Computed values

According to r2SCAN, Ga2O4Sn [Ama2] (remark: signs depend on the cell's orientation) has an electronic contribution to the Pockels coefficient r51 of 0.46 pm/V, an electronic contribution to the Pockels coefficient r42 of 0.15 pm/V, an electronic contribution to the Pockels coefficient r33 of 1.27 pm/V, an electronic contribution to the Pockels coefficient r13 of 0.47 pm/V and an electronic contribution to the Pockels coefficient r23 of 0.16 pm/V.